DFT results

1. vacuum-separated HfO₂ (011) slab containing 8 cation planes and constructed from the non-centrosymmetric orthorhombic structure (space group Pca2_1), polarization along c, HF adsorbed on both sides, 1 per side per 37 Å² surface cell: PBEsol on r²SCAN+rVV10 geometries (remark: not checked against measurements; includes the effect of the field from its faces' net charge; the bare film is only metastable; it may have no barrier to the lower form; only metastable) reaction energy per HF taken up by the bare film (negative if exothermic) -2.439 eV